Computed values

## Ti2Sn (space group P63/mmc), Pd-on-Sn substitution (PdSn), 25% Pd
HSE12 results
electronic DOS in a window of about ±0.4 eV centered on the Fermi energy: 0.698 states/eV per atom

## Cr3Si (trichromium silicide) (space group Pm-3n), Fe-on-Si substitution (FeSi), 25% Fe
DFT (LDA) results
electronic DOS in a window of about ±0.4 eV centered on the Fermi energy: 0.867 states/eV per atom
spin polarisation near the Fermi level: 1.39 %
net spin magnetic moment per cell: 1.88 Bohr magnetons
highest spin moment of any atom: 1.405 Bohr magnetons